First-principles data

compound; system; method; remark; difference of the Y 3d binding energy from that of gaseous YF3 (the solid's counted from the valence band maximum of monoclinic HfO2, and the gas's from the vacuum level) [eV]
monoclinic HfO2(001) on amorphous SiO2; "added Y atom (bonded to 6 O at 2.06 to 2.87 Å; 0.9 Å into the monoclinic HfO2 from the interface) at Y on Hf's site (charge -1; 0.9 Å into the monoclinic HfO2 from the interface) in a stack"; PBEsol ΔSCF on HSE06 geometries; "atoms' shifts narrowly missed their lab check; one small model of the interface"; -10.82